First-principles data

Compound  Symmetry  System  Method  Remark  Substitution energy [eV]
La8As3P3N  R-3m  Se substituting for P, 1 in 6  GGA-PBEsol  -  -1.07
ScCu$_3$Ga$_2$  P6$_3$/mmc, No. 194  Hf incorporated on the Sc sublattice, site fraction 1/6  HSE  -  0.41
Ta$_2$NbSb  P4$_2$/mmc, No. 131  Ti incorporated on the Nb sublattice, site fraction 1/8  r²SCAN  -  -0.01
ordered Sc$_{0.5}$Ga$_{0.25}$Al$_{0.25}$N  P2/m, No. 10  Sn incorporated on the Al sublattice, site fraction 1/4  r²SCAN  -  4.42
Nb$_2$PdSi$_2$  P4/mbm, No. 127  Ti incorporated on the Nb sublattice, site fraction 1/12  r²SCAN  -  -0.49
In2Te5  P1  Si substituting for In (site 2 of 2), 1 in 8  MACE-MPA-0+D3(BJ) (machine-learned potential)  doubtful  1.13
Be6NiZn  R-3m  Fe substituting for Be (next to 10 Be, 1 Ni and 3 Zn), 1 in 24  GGA-PBEsol  -  0.12
RbTlS  P3m1, No. 156  Te incorporated on the S sublattice, site fraction 1/9  DFT-LDA  doubtful: it includes the strain energy of another functional's geometry  0.37
tantalum phosphide  I4$_1$md, No. 109  Sc incorporated on the Ta sublattice, site fraction 1/18  DFT-LDA  doubtful: it includes the strain energy of another functional's geometry  -0.02
La2FeIn8  P4/mmm  Ni substituting for Fe, 1 in 4  HSE  not the ground state  -1.22
BaMg6Zn4  P-6m2  In substituting for Zn (8-fold site), 1 in 12  r²SCAN  -  -0.39
MgLi$_3$  Pm$\bar{3}$m, No. 221  Al incorporated on the Li sublattice, site fraction 1/24  PET-OMat-S (machine-learned potential)  -  -0.29
ordered Cd$_{0.6}$Zn$_{0.4}$S$_{0.4}$Se$_{0.6}$  Cm, No. 8  As incorporated on the Se sublattice (next to 1 Cd and 3 Zn), site fraction 1/9  DFT-LDA  doubtful: it includes the strain energy of another functional's geometry  1.90
trinickel silicide  Pm$\bar{3}$m, No. 221  Rh incorporated on the Si sublattice, site fraction 1/8  r²SCAN  doubtful: it includes the strain energy of another functional's geometry  2.87
2H-tungsten disulfide  -  Mg incorporated on the W sublattice, site fraction 1/8  r²SCAN+D3(BJ)  -  3.33
PtBiSe  P213  Sb substituting for Bi, 1 in 8  r²SCAN+SOC  doubtful: it includes the strain energy of another functional's geometry  -0.37
Nb$_2$V$_3$Al  R$\bar{3}$m, No. 166  Mo incorporated on the vanadium sublattice, site fraction 1/12  r²SCAN  -  -0.24
MgVI4  R-3m  Li substituting for Mg, 1 in 4  DFT-LDA  doubtful: it includes the strain energy of another functional's geometry  0.37
RbCuC$_2$  P4$_2$/mmc, No. 131  K incorporated on the Rb sublattice, site fraction 1/8  GGA-PBEsol  -  0.03
W3ReSSe7  P1  Sc substituting for W (next to 2 S and 4 Se), 1 in 6  PET-OMAD-S (machine-learned potential)  doubtful: it includes the strain energy of another functional's geometry  -0.77
BaCa2Mg2In2  R-3m  Sn substituting for In, 1 in 8  MS0  doubtful: it includes the strain energy of another functional's geometry  -0.69
pentamolybdenum trisilicide  C2/c, No. 15  Hf incorporated on the Mo sublattice (15-fold site), site fraction 1/20  r²SCAN  -  -0.71
FePt2Ni9  P4/mmm  Co substituting for Pt, 1 in 8  r²SCAN  -  0.44
δ-FeAl$_3$Si$_2$  Pbcn, No. 60  Ga incorporated on the Si sublattice, site fraction 1/8  GGA-PBEsol  -  0.31